Computed values

Crystal, Space group, Theory, Bulk modulus [GPa]
orthorhombic RhZrMg, "Pnma, no. 62", r2SCAN, 113